Simulation summary

Formula  Symmetry  System  Theory  Remark  Average DOS within approximately ±0.4 eV of the Fermi level [states/eV per atom]
NbSe2  P63/mmc  S substituting for Se (site 2 of 2), 1 in 32  DFT-r2SCAN  doubtful: the cells may differ in a second way, such as a distortion that only some of them made, so their differences needn't come from the stated change  0.569
tetragonal Cu₂O₇Sr₃  #139  point defect Ca_{Sr} (9-fold site), substitution level 1/12  r2SCAN+D3(BJ)-ATM+SOC  -  0.483